DFT results

| crystal | symmetry | theory | ΔHf [eV atom⁻¹] |
|---|---|---|---|
| Li4Mo3O8 | No. 160 | r²SCAN | -2.2 |